Simulation summary

Formula	System	Theory	Remark	Core-level Hf 4f7/2 binding energy (from the vacuum level of the adsorbate-free surface, calibrated to one measured line) [eV]
hydroxylated monoclinic HfO2(-111), with 2.3 terminal OH and 2.3 bridging OH per nm²	surface Hf atom (bonded to 6 O, and to O of the adsorbate; 1.6 Å below the adsorbate-free surface's top heavy atom) beside the adsorbed product of the step O-Hf(NEtMe)3* + H2O → O-Hf(NEtMe)2(OH)* + HNEtMe (earlier: Hf(NEtMe)4 binds at O-H and loses NEtMe as HNEtMe), coverage 0.76 per nm²	HSE06 ΔSCF on r²SCAN+rVV10 geometries	its lab check passed, but had no case like this; its calibration, in a metal, may not carry over; the product may have lower forms; less sure for a transition metal in a compound	21.47
α-cristobalite SiO2(101) with 4.9 single silanols per nm²	Hf atom (in C3H7Cl2HfO; bonded to O and 2 Cl, and to 2 O of the surface) of the adsorbed product of the step O-HfCl3* + iPrOH → O-HfCl2(OiPr)* + HCl (earlier: HfCl4 binds at O-H and loses Cl as HCl), coverage 0.61 per nm²	PBEsol ΔSCF on r²SCAN+rVV10 geometries	its lab check passed, but had no case like this; its calibration, in a metal, may not carry over; the product may have lower forms; less sure for a transition metal in a compound	22.31